Calculated properties

We ran r2SCAN meta-GGA on AgCrSnS4 [Imma] and found that its electron effective mass along a is 0.33 m₀, its me* along c is 0.39 m₀ and its electron effective mass me* along the b direction is 0.48 m₀. We ran r2SCAN+rVV10 on C10H16AgF6N4P [No. 15] and found that its heat of formation is -0.6 eV/atom. We ran r2SCAN meta-GGA on Al13Ru4 [No. 12] and found that its first-neighbor distance r(Ru–Al) is 2.43 Å and its minimum Al–Al interatomic distance is 2.55 Å. When AlZnFe2 [No. 123] is calculated with r2SCAN meta-GGA, the calculated bandgap is 0.0 eV. When BiRhRuO6 [P42nm] is calculated with r2SCAN meta-GGA, the max. atomic-sphere spin moment ms is 1.04 μ_B and the energy difference E_non-AM − EAM between the most stable non-altermagnetic and altermagnetic orders is -17 meV per magnetic atom. We ran r2SCAN meta-GGA on Zn2Zr2Y [No. 63] and found that its first-neighbor distance r(Zr–Zn) is 2.83 Å and its first-neighbor distance r(Y–Zn) is 2.98 Å. We ran r2SCAN+U+rVV10 shifted to the HSE06 gap on Ga2MnCl8 [No. 7] and found that its photon energy hν at the 1 per micron onset of direct absorption is 5.59 eV, its calculated absorption onset relative to the band gap is 0.42 eV, its photon energy hν at the 10 per micron onset of direct absorption is 6.06 eV, its direct contribution to the absorption coefficient at 589 nm is 0.00 per μm and its η_max of an ideal 0.5 μm thick solar cell (direct transitions only) is 0.0 %. When Ga9Rh2La [No. 191] is calculated with r2SCAN meta-GGA, the ρλ along the worst axis is 28.7 ×10⁻¹⁶ Ω m² and the spin polarization of the current is 14 %. We ran r2SCAN meta-GGA on GaZr5Sb2 [No. 140] and found that its V/N is 21 A^3/atom. When ErSF [No. 129] is calculated with HSE06 hybrid DFT (remark: 4f levels left out), the calculated smallest direct gap is 2.24 eV. When FeSrF6 [No. 2] is calculated with r2SCAN+U, the first-neighbor distance r(Fe–F) is 1.76 Å and the first-neighbor distance r(Sr–F) is 2.56 Å. We ran r2SCAN+rVV10 on C16H11NO [No. 2] and found that its first-neighbor distance r(H–O) is 0.99 Å, its first-neighbor distance r(C–H) is 1.08 Å, its minimum C–C interatomic distance is 1.21 Å, its first-neighbor distance r(C–N) is 1.32 Å and its first-neighbor distance r(C–O) is 1.43 Å. When Rh2NiMgC [No. 123] is calculated with r2SCAN meta-GGA, the absorption cross section per unit volume of a small sphere in water from 400 to 700 nm is 18 μm²/μm³ and the absorption cross section per unit volume of a small sphere in water from 700 to 1350 nm is 3.5 μm²/μm³. When IrRh [No. 12] is calculated with r2SCAN meta-GGA, the calculated Eg (with SOC) is 0.00 eV. When SnCuPd2 [No. 123] is calculated with r2SCAN meta-GGA, the ⟨V_Bader⟩(Pd) is 16.7 Å3, the ⟨V_Bader⟩(Cu) is 12.1 Å3 and the ⟨V_Bader⟩(Sn) is 16.0 Å3. We ran HSE06 hybrid DFT on CdHg3S4 [No. 121] and found that its calculated bandgap is 0.8 eV. We ran r2SCAN meta-GGA on SnPt2Ge2 [No. 12] and found that its N(EF) is 0.36 per eV per atom. We ran r2SCAN+rVV10 on PuY3Na4Se8 [No. 166] and found that its heat of formation is -1.9 eV/atom. We ran r2SCAN meta-GGA on SrF2 [No. 189] and found that its electron DOS effective mass is 0.60 m₀, its Nc at 300 K is 1.2e+19 per cm³, its E_CB2 − E_CB1 is 1.21 eV, its mh* is 5.5 m₀, its m*_DOS,h is 17 m₀ and its valence band effective density of states Nv at 300 K is 1.8e+21 per cm³. We ran r2SCAN meta-GGA on La4SrBaO8 [No. 26] and found that its bulk modulus divided by modulus of rigidity is 1.87, its longitudinal sound velocity vL is 4.64 km s⁻¹, its shear-wave speed cs is 2.59 km s⁻¹, its Debye-averaged speed of sound is 2.89 km s⁻¹, its θ_Debye is 332 K and its lower limit of lattice thermal conductivity is 0.82 W/(m·K). When AlLaSe2 [No. 6] is calculated with r2SCAN meta-GGA, the band gap pressure coefficient is -20.9 meV/GPa, the calculated band-gap deformation potential dE_g/d ln V is 1.27 eV, the calculated volume deformation potential of the minimum direct band gap is 0.05 eV and the bulk modulus (K) is 60.9 GPa. When Al4Fe5 [No. 139] is calculated with r2SCAN meta-GGA, the absorption cross section per unit volume of a small sphere in water from 400 to 700 nm is 15 μm²/μm³ and the absorption cross section per unit volume of a small sphere in water from 700 to 1350 nm is 5.7 μm²/μm³. When HfZr3Se6 [C2/m] is calculated with HSE06 hybrid DFT, the calculated bandgap is 0.0 eV. We ran HSE06 hybrid DFT on Li7P3S11 [No. 2] and found that its calculated bandgap is 3.7 eV. We ran r2SCAN shifted to the HSE06 gap on MnZnSeS [No. 160] and found that its RI (long-wavelength limit) is 2.38, its ε_inf is 5.66, its n(589 nm) is 2.52, its long-wavelength Δn is 0.052, its Δn at 589 nm is 0.070 and its Abbe coefficient is 12. We ran r2SCAN meta-GGA on GaPt8Si2 [No. 12] and found that its free-carrier plasma energy without interband screening is 6.51 eV, its lowest principal unscreened plasma frequency is 6.35 eV, its position of the lowest plasmon resonance is 19.74 eV, its negative of the ratio of the real to the imaginary part of the permittivity at 633 nm is 0.41, its solar absorptance αs (opaque) is 30 % and its luminous transmittance T_lum for a 10 nm thin film is 21 %. We ran r2SCAN meta-GGA on Nb3Ca2RbO10 [No. 123] and found that its conduction-band effective mass parallel to the ab plane is 0.31 m₀. When SnFeLa4 [No. 2] is calculated with r2SCAN meta-GGA, the V/N is 31 A^3/atom. When the 193Ir Mössbauer spectrum of IrRh2Y4 [No. 166] is calculated with r2SCAN meta-GGA, the isomeric shift of iridium referred to Ir metal is 1.57 mm/s. When C5H2F4N2 [No. 14] is calculated with r2SCAN+rVV10, the energy separation between the two highest valence bands is 0.00 eV. We ran r2SCAN meta-GGA on NaRbCN2 [No. 13] and found that its hole effective mass mh* at 8° from the (100) normal is 2.0 m₀, its b-axis hole mass mh,b is 2.4 m₀ and its valence-band hole effective mass at an angle of 8° to c is 11 m₀. We ran r2SCAN meta-GGA on HfY2N3 [No. 71] and found that its interband imaginary permittivity ε″ at 0.5 eV is 9.6, its interband imaginary permittivity ε″ at 0.75 eV is 4.5, its interband imaginary permittivity ε″ at 1 eV is 3.6, its interband imaginary permittivity ε″ at 1.25 eV is 1.4, its interband imaginary permittivity ε″ at 1.5 eV is 0.76 and its interband imaginary permittivity ε″ at 2 eV is 0.32.